Calculated properties

We ran LAK on the (110) anatase TiO$_{2}$ surface (6.7 Å thick) and found that its electron affinity χ is 4.2 eV. In experiments on TiO2 (anatase, I41/amd), the electron affinity is 4.2 eV.

We ran rev-vdW-DF2 on a neutral Y-on-Pd antisite in Y$_{2}$PdAuAl$_{4}$ in Amm2 (32-atom supercell, referenced to the pure elements) (remark: doubtful: it includes the strain energy of another functional's geometry) and found that its formation enthalpy is 4.1 eV.

We ran DFT (PBEsol) on the (100) YCoRuGe$_{2}$ surface in I$\bar{4}$m2 (10.1 Å thick) and found that its mean density of states in a window of roughly ±0.2 eV centred on E$_{F}$ is 0.766 states/eV per atom.

We ran hybrid DFT (HSE06) on the (110) TiIr$_{2}$In surface in P4/mmm (8.4 Å thick) and found that its work function Φ is 4.6 eV.

When a Ba-on-La substitution in LaScGeO$_{5}$ in C2/c (site fraction 1/4) is calculated with DD-r2SCANH (remark: doubtful), the computed maximum bandgap in the neighbourhood of the Fermi energy is 4.068 eV.

When Ta$_{2}$WSnS$_{8}$ in P1 is calculated with r2SCAN+rVV10, the mean density of states in a window of roughly ±0.4 eV centred on E$_{F}$ is 0.355 states/eV per atom.

We ran hybrid DFT (HSE06) on a Ba-on-Y substitution in orthorhombic LaYO$_{3}$ in Pnma (12.5% Ba doping) and found that its computed maximum bandgap in the neighbourhood of the Fermi energy is 3.765 eV, its computed highest occupied to lowest unoccupied eigenvalue gap is 1.871 eV, its total spin moment per cell is 1 μB and its largest atomic spin magnetic moment is 0.689 μB.

We ran r2SCAN+rVV10 on a Cd-on-Tl substitution (6-fold site) in NaAgTl$_{2}$F$_{6}$ in R3 (site fraction 1/6) and found that its total spin moment per cell is 1 μB and its largest atomic spin magnetic moment is 0.593 μB.

When a Bi-on-Sn substitution (site 1 of 3) in Ba$_{2}$MgAg$_{3}$Sn$_{4}$ in C222 (site fraction 1/12) is calculated with rVV10, the mean density of states in a window of roughly ±0.4 eV centred on E$_{F}$ is 0.433 states/eV per atom.

When a neutral Si-on-Zr antisite in Zr$_{2}$Al$_{2}$Si$_{2}$C$_{5}$ in R$\bar{3}$m (33-atom supercell, referenced to the pure elements) is calculated with LAK (remark: doubtful: it includes the strain energy of another functional's geometry), the formation enthalpy is 3.9 eV.

We ran Hartree-Fock on Ti substituting for In in InPO4 in I41/amd (1 in 8) (remark: doubtful) and found that its computed maximum bandgap in the neighbourhood of the Fermi energy is 14.64 eV. As measured, undoped InPO4 (orthorhombic, Cmcm) has a band gap of 4.5 eV.

When the (110) Sr$_{2}$Ru$_{3}$O$_{8}$ surface in C2/m (5.4 Å thick) is calculated with PBEsol+SOC, the mean density of states in a window of roughly ±0.2 eV centred on E$_{F}$ is 0.634 states/eV per atom, the largest atomic spin magnetic moment is 0.981 μB and the largest orbital moment magnitude on any atom is 0.038 μB.